Computed values

tetragonal PdMgSrGe$_{2}$ (I-4m2); optB86b-vdW (remark: doubtful: it includes the strain energy of another functional's geometry); formation energy: -0.63 eV per atom
monoclinic SnMg$_{4}$Te$_{2}$Se$_{3}$ (Cm); PET-OMat-S (machine-learned potential); formation energy: -0.89 eV per atom